| Formula | Space group | Case | Functional | Near-Fermi-level density of states (DOS, window half-width ≈ 0.2 eV) [states/eV per atom] |
|---|---|---|---|---|
| Nb4Ru5Ag intermetallic | C2/m | - | DFT (LDA) | 0.622 |
| YNi2P2 | P4/nmm | on the lattice of YIr2P2 | DFT (r2SCAN) | 0.392 |
| Y2AuCu intermetallic | Pmc21 | - | BLYP | 0.786 |
| francium silver chloride Fr2AgCl6 | Fm-3m | - | DFT (r2SCAN) | 0.632 |